bare Si(100), with buckled dimers (p(2×2)), band of the Si-Cl stretch of Cl bonded to Si (one mode per cell) at the reacting site before the step HfCl3* → HfCl2* + Cl* (earlier: HfCl4 dissociates at its bond to Cl), 1.2 nm² cell by PBEsol (remark: not checked against measurements) -> surface-normal component of the infrared intensity per cell 16 km/mol
amorphous InGaZnO₄ with 6.9 OH/nm², band of the bend of OH bonded to In and Zn (the lower in wavenumber of 2 such; one mode per cell) at the reacting site before the step O-H* + AlMe3 → O-AlMe2* + CH4, 1.2 nm² cell by rev-vdW-DF2 (remark: not checked against measurements; one small patch, and a learned potential made the glass; less sure, as it couples to atoms that were held) -> surface-normal component of the infrared intensity per cell 29 km/mol
pristine Rh(111), band of the symmetric Rh-C stretch of CH3 bonded to two Rh (one mode per cell) at the reacting site before the step Me* + H* → CH4 (earlier: CH4 dissociates at a bond to H), 1.0 nm² cell by r2SCAN+rVV10 (remark: not checked against measurements) -> surface-normal component of the infrared intensity per cell 0.4 km/mol
α-cristobalite SiO2(101) with 4.9 single silanols per nm², band of the symmetric Mo-O stretch of OH bonded to Mo (mixed with the motion of the slab's own bonds; one mode per cell) at the reacting site after the step O-MoCl3(OH)* + H2O → O-MoCl2(OH)2* + HCl (earlier: MoCl5 binds at O-H and loses Cl as HCl, then H2O replaces the grafted group's Cl with OH, releasing HCl), 1.6 nm² cell by rev-vdW-DF2 (remark: not checked against measurements; the product may have lower forms; less sure, as it couples to atoms that were held) -> surface-normal component of the infrared intensity per cell 0.8 km/mol
pristine Mo(110), band of the wag of NH2 bonded to two Mo (mixed with the twist of NH2 bonded to two Mo; the lower in wavenumber of 2 such; one mode per cell) at the reacting site after the step N2H4 → NH2* + NH2* (N2H4 dissociates at its N-N bond), 1.1 nm² cell by PBEsol (remark: not checked against measurements; the product may have lower forms) -> surface-normal component of the infrared intensity per cell 0.0 km/mol
β-Si₃N₄(0001) surface terminated with 6.0 NH₂ and 6.0 NH per nm², band of the scissor of CH2 bonded to C and Si (one mode per cell) at the reacting site after the step N-H* + Si(nPr)(OMe)3 → N-Si(nPr)(OMe)2* + MeOH, 1.5 nm² cell by r2SCAN+rVV10 (remark: not checked against measurements; the product may have lower forms) -> surface-normal component of the infrared intensity per cell 1.2 km/mol
Ir(111) with 0.25 ML of O in fcc hollows, (2×2), band of the C-H stretch of CH2 bonded to two C (the highest in wavenumber of 3 such; 2 modes per cell) at the reacting site after the step Ru(EtCp)2 → C14H17Ru* + H* (Ru(EtCp)2 dissociates at a C-H bond of an ethyl's CH3), 1.0 nm² cell by PBEsol (remark: not checked against measurements; the product may have lower forms) -> surface-normal component of the infrared intensity per cell 0.1 km/mol
hydroxylated m-HfO₂(001) surface at a bridging OH coverage of 7.6 nm⁻², band of the bend of OH bonded to two Hf (mixed with the antisymmetric Hf-O stretch of O bonded to three Hf; the 4th highest in wavenumber of 4 such; one mode per cell) at the reacting site before the step O-H* + (O)2HfCl2* → (O)3HfCl* + HCl (earlier: HfCl4 binds at O-H and loses Cl as HCl, then the grafted group loses Cl as HCl to another O-H; one surface proton had also moved), 1.1 nm² cell by rev-vdW-DF2 (remark: not checked against measurements; less sure, as it couples to atoms that were held) -> surface-normal component of the infrared intensity per cell 11 km/mol
H-covered Ge(001)-2×1, with its top layer of Si, band of the antisymmetric stretch of H bonded to two Si (one mode per cell) at the reacting site after the step H* + H* → H2(g) (with both atoms from the first of two neighbouring top atoms that aren't dimerised (SiH-H and SiH-H); each site atom also has an outer H), 2.6 nm² cell by PBEsol (remark: not checked against measurements; the product may have lower forms) -> surface-normal component of the infrared intensity per cell 2.1 km/mol
hydroxyl-terminated α-Al₂O₃(0001) (15.3 μ-OH/nm²), band of the Al-O stretch of O bonded to two Al and Hf (mixed with the Hf-O stretch of O bonded to two Al and Hf; one mode per cell) at the reacting site before the step O-H* + O-Hf(OH)3* → (O)2Hf(OH)2* + H2O (earlier: HfCl4 binds at O-H and loses Cl as HCl, then H2O replaces the grafted group's Cl with OH, releasing HCl (three times)), 1.4 nm² cell by PBEsol (remark: not checked against measurements; rough, from few k-points) -> infrared intensity per cell, sum of the two in-plane polarizations 220 km/mol
hydroxylated hexagonal La₂O₃(0001) surface with 10.0 OH/nm², band of the symmetric La-O stretch of OH bonded to Hf and two La (mixed with the skeletal bend at Hf bonded to three Cl and three O; one mode per cell) at the reacting site before the step O-HfCl3* + H2O → O-HfCl2(OH)* + HCl (earlier: HfCl4 binds at O-H and loses Cl as HCl), 1.2 nm² cell by r2SCAN+rVV10 (remark: not checked against measurements; one of several forms of this termination; less sure, as it couples to atoms that were held) -> surface-normal component of the infrared intensity per cell 7.4 km/mol
bare Ru(0001), band of the bend of CH bonded to two C and two Ru (mixed with the bend of CH bonded to two C and Ru; the highest in wavenumber of 3 such; one mode per cell) at the reacting site after the step RuCp2 → C10H9Ru* + H* (RuCp2 dissociates at a C-H bond of a ring), 1.0 nm² cell by PBEsol (remark: not checked against measurements; the product may have lower forms) -> surface-normal component of the infrared intensity per cell 0.0 km/mol
zinc-blende ZnS(110) slab bearing two intact H₂S, one SH and one H for every three surface Zn atoms, band of the S-H stretch of hydrogen-bonded SH2 bonded to Zn (the lower in wavenumber of 2 such; one mode per cell) at the reacting site before the step S-H* + HfCl4 → S-HfCl3* + HCl, 1.2 nm² cell by rev-vdW-DF2 (remark: not checked against measurements) -> surface-normal component of the infrared intensity per cell 0.1 km/mol